At the r2SCAN level, monoclinic Cr5RbSe8 (space group C2/m) shows a root-mean-square displacement of Rb along one axis at 0 K of 0.062 Å, a root-mean-square displacement of Cr along one axis at 0 K of 0.043 Å and a root-mean-square displacement of Se along one axis at 0 K of 0.041 Å.

At the r2SCAN level, ZnRuSbO6 (space group P42nm) shows a root-mean-square displacement of Zn along one axis at 0 K of 0.041 Å, a root-mean-square displacement of Ru along one axis at 0 K of 0.029 Å, a root-mean-square displacement of Sb along one axis at 0 K of 0.029 Å and a root-mean-square displacement of O along one axis at 0 K of 0.054 Å.

At the HSE06 + spin-orbit coupling level, hole carriers in orthorhombic BaPb (space group Cmcm) shows a thermopower at 600 K for a doping level of 1e+18 cm⁻³ of -12 μV/K, a thermopower at 600 K for a doping level of 1e+19 cm⁻³ of -12 μV/K, a thermopower at 600 K for a doping level of 1e+20 cm⁻³ of -11 μV/K and a thermopower at 600 K for a doping level of 1e+21 cm⁻³ of -1 μV/K.

According to r2SCAN, tetragonal Ca2F2Te (space group I4/mmm) (evaluated at temperature T = 600 K) has a median free path ℓ of the phonons that carry heat of 3.5 nm, a median phonon group velocity (heat-carrying modes) of 2.6 km s⁻¹ and a median relaxation time τ of the heat carriers of 1.6 ps.